Computed values

* apatite Ca₅P₃O₁₂F(11-20)/triclinic HfZrO₄(101) [baddeleyite (-101)] interface: r²SCAN+rVV10 work of separation 1.51 J/m², shortest distance across 2.09 Å, interface dipole -1.17 eV
* I4/mmm MoSi2(110) on R-3m NaYS2(0001): r²SCAN+rVV10 shortest distance across 2.83 Å, interface dipole 1.31 eV
* Tl(0001) on rock salt-structured LiF(001): r²SCAN+rVV10 (remark: this method failed a lab check: a work of adhesion's change between two substrates) work of separation 0.290 J/m², work of adhesion (at most twice the metal's surface energy) 0.286 J/m², contact angle 113 degrees
* Ag(111) on ζ-Fe2N-structured Mo₂C(111): r²SCAN+rVV10 work of separation 2.37 J/m², work of adhesion (at most twice the metal's surface energy) 2.37 J/m², contact angle 23.7 degrees, spacing 1.68 Å
* Al₀.₄₃₇₅Ga₀.₅₆₂₅As₀.₈₁₂₅P₀.₁₈₇₅/GaAsP (P content 6.25%), pseudomorphic on GaAs(110): HSE06+SOC electron barrier from the first layer into the second -0.297 eV, hole barrier from the first layer into the second -0.303 eV, calculated first layer's gap 1.95 eV, calculated second layer's gap 1.35 eV
* Fe(110)/1L phosphorene contact: r²SCAN+rVV10 with HSE06 band edges (remark: the sheet didn't stay whole; this method failed a lab check: a barrier's change between two contacts, against spectra) electron barrier 0.626 eV, hole barrier 0.892 eV
* monolayer YOI stacked on monolayer GeSe: r²SCAN+rVV10 with HSE06 band edges (remark: this method failed a lab check: barrier for holes) hole barrier from the lower sheet into the upper 1.91 eV
* tetragonal ThOS(001)/trigonal MgAl₂C₂(0001) interface: r²SCAN+rVV10 work of separation 0.668 J/m², shortest distance across 2.40 Å, interface dipole 0.756 eV
* chalcopyrite ZnSiAs2 in I-42d: r²SCAN+rVV10 energy of formation -0.27 eV/atom; vs experimental value: formation enthalpy = -0.241 eV/atom
* P63/mmc PtSn(10-11) on Fm-3m CoO(100): r²SCAN+rVV10 (remark: this method failed a lab check: work of separation) work of separation 1.42 J/m²
* monolayer BN stacked on monolayer In2Se3-oct: r²SCAN+rVV10 with HSE06 band edges (remark: this method failed a lab check: barrier for holes) hole barrier from the lower sheet into the upper -0.172 eV
* F-43m BAs(110) on Aea2 Si2CN4(100): r²SCAN+rVV10 work of separation 1.27 J/m², shortest distance across 1.56 Å, interface dipole 0.373 eV